W4Ir2PtAg (space group Pmm2), +0.5% biaxial strain in the (001) plane by PBEsol -> DOS within ~0.2 eV of E$_{F}$ 0.533 states/eV per atom, ΔE vs. the undeformed cell 1.421 meV atom⁻¹, average in-plane stress (tensile positive) 3.184 GPa
TiPdNiAl (space group P-6m2), on the lattice of HfPdNiAl by TM -> DOS within ~0.2 eV of E$_{F}$ 0.763 states/eV per atom